r2SCAN run on monoclinic Y6Si2SeS3 in C2/m finished: bare Drude plasma energy = 3.89 eV, minimum Drude plasma frequency over polarization directions = 3.56 eV, lowest volume plasmon energy Ep = 16.70 eV, solar-weighted absorptance of an optically thick sample = 60 %, luminous transmittance of a 10 nm thick film = 49 %, hyperbolic window width = 0.00 eV
r2SCAN run on AgAuZn2 in Cm finished: bare Drude plasma energy = 8.28 eV, minimum Drude plasma frequency over polarization directions = 7.64 eV, Q_LSP (−ε′/ε″) at 633 nm = 1.2, solar-weighted absorptance of an optically thick sample = 22 %, luminous transmittance of a 10 nm thick film = 27 %, hyperbolic window width = 0.00 eV
r2SCAN run on rhombohedral Co3Al4 intermetallic in R-3m finished: bare Drude plasma energy = 5.25 eV, minimum Drude plasma frequency over polarization directions = 4.61 eV, lowest volume plasmon energy Ep = 19.00 eV, solar-weighted absorptance of an optically thick sample = 50 %, luminous transmittance of a 10 nm thick film = 25 %, hyperbolic window width = 0.00 eV
r2SCAN run on orthorhombic TmNiGa intermetallic in Pnma finished: bare Drude plasma energy = 3.73 eV, minimum Drude plasma frequency over polarization directions = 2.95 eV, lowest volume plasmon energy Ep = 14.54 eV, Q_LSP (−ε′/ε″) at 633 nm = 0.17, solar-weighted absorptance of an optically thick sample = 40 %, luminous transmittance of a 10 nm thick film = 27 %
r2SCAN run on tetragonal nickel gallium silicide (Ni5Ga2Si) in I4/mmm finished: bare Drude plasma energy = 4.03 eV, minimum Drude plasma frequency over polarization directions = 3.87 eV, lowest volume plasmon energy Ep = 18.11 eV, Q_LSP (−ε′/ε″) at 633 nm = 0.49, solar-weighted absorptance of an optically thick sample = 38 %, luminous transmittance of a 10 nm thick film = 29 %
r2SCAN run on cubic Fe5Al3 intermetallic in Im-3m finished: bare Drude plasma energy = 5.11 eV, lowest volume plasmon energy Ep = 18.62 eV, Q_LSP (−ε′/ε″) at 633 nm = 0.22, solar-weighted absorptance of an optically thick sample = 38 %, luminous transmittance of a 10 nm thick film = 34 %, absorptive part ε2 of the interband dielectric function averaged from 800 to 2500 nm = 32
r2SCAN run on rhombohedral palladium antimonide (Pd8Sb3) in R-3c finished: bare Drude plasma energy = 2.48 eV, minimum Drude plasma frequency over polarization directions = 2.36 eV, Q_LSP (−ε′/ε″) at 633 nm = 0.31, solar-weighted absorptance of an optically thick sample = 39 %, luminous transmittance of a 10 nm thick film = 28 %, hyperbolic window width = 0.00 eV
r2SCAN run on orthorhombic ScAgInSn intermetallic in Pmmm finished: bare Drude plasma energy = 5.39 eV, minimum Drude plasma frequency over polarization directions = 4.95 eV, lowest volume plasmon energy Ep = 12.85 eV, Q_LSP (−ε′/ε″) at 633 nm = 0.40, solar-weighted absorptance of an optically thick sample = 37 %, luminous transmittance of a 10 nm thick film = 21 %
r2SCAN run on hexagonal LaGaAl intermetallic in P-6m2 finished: bare Drude plasma energy = 3.77 eV, minimum Drude plasma frequency over polarization directions = 3.33 eV, lowest volume plasmon energy Ep = 12.78 eV, solar-weighted absorptance of an optically thick sample = 51 %, luminous transmittance of a 10 nm thick film = 28 %, hyperbolic window width = 0.00 eV
r2SCAN run on Sc3ZrPt12 in P4/mmm finished: bare Drude plasma energy = 3.97 eV, minimum Drude plasma frequency over polarization directions = 3.51 eV, lowest volume plasmon energy Ep = 12.33 eV, solar-weighted absorptance of an optically thick sample = 44 %, luminous transmittance of a 10 nm thick film = 11 %, hyperbolic window width = 0.00 eV
r2SCAN run on LaNi2Sb2 in P4/nmm finished: bare Drude plasma energy = 3.71 eV, minimum Drude plasma frequency over polarization directions = 3.14 eV, lowest volume plasmon energy Ep = 14.87 eV, solar-weighted absorptance of an optically thick sample = 47 %, luminous transmittance of a 10 nm thick film = 30 %, hyperbolic window width = 0.00 eV
r2SCAN run on PdAsS in Pca21 finished: bare Drude plasma energy = 3.40 eV, minimum Drude plasma frequency over polarization directions = 2.86 eV, lowest volume plasmon energy Ep = 20.03 eV, solar-weighted absorptance of an optically thick sample = 50 %, luminous transmittance of a 10 nm thick film = 30 %, hyperbolic window width = 0.00 eV
r2SCAN run on YScIn in I4mm finished: bare Drude plasma energy = 3.00 eV, minimum Drude plasma frequency over polarization directions = 0.97 eV, lowest volume plasmon energy Ep = 12.63 eV, solar-weighted absorptance of an optically thick sample = 46 %, luminous transmittance of a 10 nm thick film = 29 %, hyperbolic window width = 0.11 eV
r2SCAN run on orthorhombic YFeAl2 intermetallic in Cmcm finished: bare Drude plasma energy = 3.48 eV, minimum Drude plasma frequency over polarization directions = 3.12 eV, lowest volume plasmon energy Ep = 14.70 eV, solar-weighted absorptance of an optically thick sample = 45 %, luminous transmittance of a 10 nm thick film = 23 %, hyperbolic window width = 0.00 eV
r²SCAN+rVV10 run on Sr2RhAs2 in C2/m finished: bare Drude plasma energy = 2.93 eV, minimum Drude plasma frequency over polarization directions = 1.52 eV, lowest volume plasmon energy Ep = 13.23 eV, solar-weighted absorptance of an optically thick sample = 56 %, luminous transmittance of a 10 nm thick film = 50 %, hyperbolic window width = 0.09 eV
r2SCAN run on orthorhombic hafnium copper carbide (Hf3CuC) in Cmcm finished: bare Drude plasma energy = 2.86 eV, minimum Drude plasma frequency over polarization directions = 2.42 eV, lowest volume plasmon energy Ep = 18.27 eV, Q_LSP (−ε′/ε″) at 633 nm = 0.25, solar-weighted absorptance of an optically thick sample = 46 %, luminous transmittance of a 10 nm thick film = 35 %
r2SCAN run on tetragonal MgAu5Bi intermetallic in P4/mmm finished: bare Drude plasma energy = 6.34 eV, minimum Drude plasma frequency over polarization directions = 6.04 eV, Q_LSP (−ε′/ε″) at 633 nm = 1.4, solar-weighted absorptance of an optically thick sample = 21 %, luminous transmittance of a 10 nm thick film = 29 %, hyperbolic window width = 0.00 eV
r2SCAN run on tetragonal La5Ru2Pd intermetallic in I4/mcm finished: bare Drude plasma energy = 2.52 eV, minimum Drude plasma frequency over polarization directions = 2.32 eV, lowest volume plasmon energy Ep = 10.76 eV, Q_LSP (−ε′/ε″) at 633 nm = 0.20, solar-weighted absorptance of an optically thick sample = 38 %, luminous transmittance of a 10 nm thick film = 19 %
r²SCAN+rVV10 run on rhombohedral Hf2CBi2 in R-3m finished: bare Drude plasma energy = 5.78 eV, minimum Drude plasma frequency over polarization directions = 1.61 eV, lowest volume plasmon energy Ep = 15.95 eV, Q_LSP (−ε′/ε″) at 633 nm = 0.17, solar-weighted absorptance of an optically thick sample = 42 %, luminous transmittance of a 10 nm thick film = 24 %
r2SCAN run on cubic iron rhodium oxide (Fe3RhO) in Pm-3m finished: bare Drude plasma energy = 3.56 eV, lowest volume plasmon energy Ep = 7.74 eV, solar-weighted absorptance of an optically thick sample = 41 %, luminous transmittance of a 10 nm thick film = 20 %, absorptive part ε2 of the interband dielectric function averaged from 800 to 2500 nm = 38
r2SCAN run on monoclinic La4Al13 intermetallic in C2/m finished: bare Drude plasma energy = 2.69 eV, minimum Drude plasma frequency over polarization directions = 2.26 eV, lowest volume plasmon energy Ep = 13.26 eV, Q_LSP (−ε′/ε″) at 633 nm = 0.24, solar-weighted absorptance of an optically thick sample = 35 %, luminous transmittance of a 10 nm thick film = 16 %
r2SCAN run on monoclinic Zr6C2ON3 in C2/m finished: bare Drude plasma energy = 4.99 eV, minimum Drude plasma frequency over polarization directions = 4.01 eV, lowest volume plasmon energy Ep = 2.76 eV, extent of the optically clear region above the plasmon energy = 0.00 eV, Q_LSP (−ε′/ε″) at 633 nm = 2.0, solar-weighted absorptance of an optically thick sample = 29 %
r2SCAN run on rhombohedral Pd6Ag2BP in R-3 finished: bare Drude plasma energy = 3.23 eV, minimum Drude plasma frequency over polarization directions = 3.17 eV, solar-weighted absorptance of an optically thick sample = 45 %, luminous transmittance of a 10 nm thick film = 23 %, hyperbolic window width = 0.00 eV, absorptive part ε2 of the interband dielectric function averaged from 800 to 2500 nm = 31
r2SCAN run on tetragonal MgMnGa2 intermetallic in P4/mmm finished: bare Drude plasma energy = 5.51 eV, minimum Drude plasma frequency over polarization directions = 5.37 eV, lowest volume plasmon energy Ep = 14.41 eV, Q_LSP (−ε′/ε″) at 633 nm = 0.27, solar-weighted absorptance of an optically thick sample = 32 %, luminous transmittance of a 10 nm thick film = 14 %
r2SCAN run on hexagonal niobium vanadium phosphide (NbVP) in P-62m finished: bare Drude plasma energy = 1.94 eV, minimum Drude plasma frequency over polarization directions = 1.73 eV, lowest volume plasmon energy Ep = 21.64 eV, solar-weighted absorptance of an optically thick sample = 38 %, luminous transmittance of a 10 nm thick film = 13 %, hyperbolic window width = 0.00 eV
r2SCAN run on Nb4SiSb2 in I4/mcm finished: bare Drude plasma energy = 3.12 eV, minimum Drude plasma frequency over polarization directions = 2.66 eV, lowest volume plasmon energy Ep = 19.74 eV, solar-weighted absorptance of an optically thick sample = 47 %, luminous transmittance of a 10 nm thick film = 20 %, hyperbolic window width = 0.00 eV
r2SCAN run on hexagonal scandium phosphide (ScP) in P63/mmc finished: bare Drude plasma energy = 2.24 eV, minimum Drude plasma frequency over polarization directions = 1.99 eV, lowest volume plasmon energy Ep = 17.51 eV, solar-weighted absorptance of an optically thick sample = 59 %, luminous transmittance of a 10 nm thick film = 32 %, hyperbolic window width = 0.00 eV
r²SCAN+rVV10 run on PuICl in P3m1 finished: bare Drude plasma energy = 0.88 eV, minimum Drude plasma frequency over polarization directions = 0.18 eV, lowest volume plasmon energy Ep = 12.63 eV, solar-weighted absorptance of an optically thick sample = 78 %, luminous transmittance of a 10 nm thick film = 85 %, hyperbolic window width = 0.32 eV
r2SCAN run on orthorhombic copper platinum sulfide (CuPtS2) in Pmna finished: bare Drude plasma energy = 2.78 eV, minimum Drude plasma frequency over polarization directions = 2.37 eV, lowest volume plasmon energy Ep = 0.84 eV, extent of the optically clear region above the plasmon energy = 0.00 eV, solar-weighted absorptance of an optically thick sample = 66 %, luminous transmittance of a 10 nm thick film = 38 %
r2SCAN run on orthorhombic holmium ruthenium boride (HoRuB2) in Pnma finished: bare Drude plasma energy = 2.29 eV, minimum Drude plasma frequency over polarization directions = 2.20 eV, lowest volume plasmon energy Ep = 19.44 eV, solar-weighted absorptance of an optically thick sample = 50 %, luminous transmittance of a 10 nm thick film = 24 %, hyperbolic window width = 0.00 eV
r2SCAN run on cubic MgCoNiAl intermetallic in F-43m finished: bare Drude plasma energy = 4.39 eV, lowest volume plasmon energy Ep = 16.28 eV, Q_LSP (−ε′/ε″) at 633 nm = 0.43, solar-weighted absorptance of an optically thick sample = 42 %, luminous transmittance of a 10 nm thick film = 31 %, absorptive part ε2 of the interband dielectric function averaged from 800 to 2500 nm = 27
r2SCAN run on orthorhombic calcium palladium arsenide (Ca2Pd3As5) in Ibam finished: bare Drude plasma energy = 2.79 eV, minimum Drude plasma frequency over polarization directions = 1.96 eV, lowest volume plasmon energy Ep = 16.24 eV, Q_LSP (−ε′/ε″) at 633 nm = 0.15, solar-weighted absorptance of an optically thick sample = 44 %, luminous transmittance of a 10 nm thick film = 31 %